[r²SCAN] Na7Ca2Pd (P4/nmm): formation energy per atom = -0.1 eV atom⁻¹
[r²SCAN] HgMg2Te3 (No. 144): formation energy per atom = -0.8 eV atom⁻¹
[r2SCAN+rVV10] Ca2GeSnTe4 (No. 74): bulk modulus K = 46 GPa
[r²SCAN] Mo2Re2CN (P-6m2): mean atomic volume = 12 Å3/atom
[r²SCAN] Be4N7PSi2 (No. 5): magnetization M = 0.0 μB/atom
[HSE06] Cd2MgSb4Zn (No. 7): calculated Eg^dir = 0.75 eV
[r2SCAN+D4, for the best-conducting or the mean polarisation] Cl2LiNY2 (No. 164) (remark: above a zero of ε1 at 0.76 eV that is too damped to count): lowest plasmon energy ħω_p (highest-conductivity or averaged polarization) = 16.26 eV
[r2SCAN+U] AgAsCa2Ni2O12V2 (No. 14): mean atomic volume = 12 Å3/atom